Computed values

the first transition state in the aqueous cleavage of the Zn-Se bond of Zn(OH)(H2O)2-SeH (a cluster model of ZnSe) by HBr, 3 further explicit waters, etchant at 1 mol/L, its parts already together, a path on which the metal first binds the new group; at this point: Zn-Br forms
functional: B3LYP-D4/C-PCM
internuclear distance of the scissile Zn–Se bond to the leaving group: 2.391 Å
magnitude of the imaginary wavenumber: 48 cm-1
Zn-Br distance (forming bond): 3.114 Å
∠(incoming group···central atom–leaving group): 89 degrees